Computed values

| compound | symmetry | system | theory | remark | result |
|---|---|---|---|---|---|
| cubic CoSeS(001) surface | P213 | 5.6 Å thick film | DFT-PBEsol | - | surface energy γ 0.6 J/m2 |
| orthorhombic SnCd3S2Te2 | Pmm2 | - | OFR2 | - | density of states within about 0.4 eV of the Fermi energy 0.159 states/eV per atom |
| monoclinic NaHClBr(010) surface | Cm | 8.8 Å thick film | DFT (LDA) | - | VBM depth below vacuum 6.9 eV |
| In2S3 | - | Cl substituting for S (site 3 of 3) in a sheet, 1 in 12 | DFT (LDA) | doubtful | net spin magnetic moment per cell 0.333 μB; maximum local spin moment 0.090 μB |
| rhombohedral Mo4Ti(0001) surface | R-3m | 18.1 Å thick film | optB86b-vdW | - | density of states within about 0.2 eV of the Fermi energy 0.669 states/eV per atom |
| cubic Po2S3O | Pn-3m | - | DFT-PBEsol | - | volume per atom 22 Å³/atom |
| orthorhombic In4AuBa2Ge3 | C222 | Bi_Ge (4-fold site), on 1 of 9 sublattice sites | DFT-HSE06 | - | substitution energy E_sub 0.0 eV |
| orthorhombic strontium zirconium trioxide | Pmc21 | - | TASK | - | median of the optical transition energies 10.34 eV |
| monoclinic lead cobalt tungstate | C2/m | substitutional vanadium on the W site, on 1 of 4 sublattice sites | DFT-HSE06 | not the ground state | theoretical largest energy gap near the Fermi level 1.596 eV; theoretical gap between the highest occupied and lowest unoccupied levels 0.000 eV; net spin magnetic moment per cell 13 μB; maximum local spin moment 2.857 μB |
| hexagonal Zn2BeSTe2(10-10) surface | P63mc | 6.9 Å thick film | DFT-r2SCAN | - | CBM depth below vacuum 3.3 eV |
| triclinic Zn2CdMg2Se5 | P1 | neutral V_Mg (site 2 of 2), 30-atom host supercell | DD-r²SCANH | doubtful: the moment doesn't fit the electron count, so bands are partly filled on this k-mesh | theoretical largest energy gap near the Fermi level 1.783 eV; theoretical gap between the highest occupied and lowest unoccupied levels 0.000 eV; net spin magnetic moment per cell 1.5 μB; maximum local spin moment 0.365 μB |
| Ag3Zn3Al | P63/m | - | HISS | - | density of states within about 0.4 eV of the Fermi energy 0.190 states/eV per atom |